- tin tantalum oxide (SnTa2O6) (C2/m, No. 12), p-type carriers: HSE06 + SOC Seebeck coefficient at 900 K and a carrier concentration of 1e+18 cm⁻³ 771 μV K⁻¹, Seebeck coefficient at 900 K and a carrier concentration of 1e+19 cm⁻³ 573 μV K⁻¹, Seebeck coefficient at 900 K and a carrier concentration of 1e+20 cm⁻³ 375 μV K⁻¹, Seebeck coefficient at 900 K and a carrier concentration of 1e+21 cm⁻³ 180 μV K⁻¹
- BaV2O6 (barium metavanadate) (P-31m, No. 162), p-type carriers: HSE06 + SOC Seebeck coefficient at 900 K and a carrier concentration of 1e+18 cm⁻³ 698 μV K⁻¹, Seebeck coefficient at 900 K and a carrier concentration of 1e+19 cm⁻³ 501 μV K⁻¹, Seebeck coefficient at 900 K and a carrier concentration of 1e+20 cm⁻³ 310 μV K⁻¹, Seebeck coefficient at 900 K and a carrier concentration of 1e+21 cm⁻³ 162 μV K⁻¹
- SrScSi4N7 (P63mc), holes: r2SCAN + SOC Seebeck coefficient at 900 K and a carrier concentration of 1e+18 cm⁻³ 783 μV K⁻¹, Seebeck coefficient at 900 K and a carrier concentration of 1e+19 cm⁻³ 584 μV K⁻¹, Seebeck coefficient at 900 K and a carrier concentration of 1e+20 cm⁻³ 386 μV K⁻¹, Seebeck coefficient at 900 K and a carrier concentration of 1e+21 cm⁻³ 187 μV K⁻¹
- barium silver scandium fluoride (BaAgScF6) (P-31c, No. 163), p-type carriers: r2SCAN + SOC (remark: The holes are so heavy that they may hop rather than move in bands, which the calculation assumes) Seebeck coefficient at 900 K and a carrier concentration of 1e+18 cm⁻³ 875 μV K⁻¹, Seebeck coefficient at 900 K and a carrier concentration of 1e+19 cm⁻³ 676 μV K⁻¹, Seebeck coefficient at 900 K and a carrier concentration of 1e+20 cm⁻³ 478 μV K⁻¹, Seebeck coefficient at 900 K and a carrier concentration of 1e+21 cm⁻³ 277 μV K⁻¹